Simulation summary

compound  space group  system  functional  remark  IP [eV]
Ba3ZnON2  P4/mmm, tetragonal  (100) facet, a half layer of Ba2O termination above BaZnN2, from the bulk band edges  r²SCAN  The ionisation energy lies outside the usual range, so it may be wrong  1.47
ordered CuIn0.5Ga0.5Te2  I-4, tetragonal  (101) facet, Te termination above Ga, from the bulk band edges  HSE  -  5.21
NbS2F2  P-1, triclinic  (001) facet, S termination above SF2, from the bulk band edges  HSE  -  6.09
Pb2Ti4O9F2  C2/m, monoclinic  (10-1) facet, Pb termination above O, from the bulk band edges  HSE  -  6.51
Bi3InO6  R-3, rhombohedral  (21-34) facet, O termination above O and Bi2O, from the bulk band edges  HSE  -  5.57
Cs2PdI2Br4  I4/mmm, tetragonal  (101) facet, a half layer of I termination above Cs, from the bulk band edges  HSE  -  6.14
Cu2In2SiS6  Cc, monoclinic  (20-1) facet, a half layer of S termination above S, from the bulk band edges  r²SCAN  -  5.77
Sr3Mn2O8  R-3m, rhombohedral  (0001) facet, Sr termination above 3 O, from the bulk band edges  r²SCAN+U  -  3.75
CaScO(BO3)  Pnma, orthorhombic  (110) facet, a half layer of O termination above B, from the bulk band edges  r²SCAN  -  5.77
CdGa4Sb4S  R3m, rhombohedral  (01-120) facet, Ga4Sb4 termination above CdS, from the bulk band edges  HSE  -  4.82
Sr4Bi2O  I4/mmm, tetragonal  (001) facet, Sr termination above Bi, from the bulk band edges  HSE  -  3.87
La2CuScTe5  Cmc2_1, orthorhombic  (001) facet, a half layer of La termination above Te and La, from the bulk band edges  r²SCAN+rVV10  -  4.27
rhodochrosite (MnCO3)  -  (10-14) facet, O termination above MnCO, from the bulk band edges  HSE  -  7.10
BaAl4S7  Pmn2_1, orthorhombic  (100) facet, AlS2 termination above Al2S2, from the bulk band edges  r²SCAN  -  6.53
BiS2  C2/m  (110) surface, ending in Bi over S, from the bulk band edges  r²SCAN+rVV10  -  5.13
Hf2Ru3Sb2  R3m, rhombohedral  (10-11) facet, Sb termination above Ru, Hf, Ru, Sb and Ru, from the bulk band edges  r²SCAN  -  4.23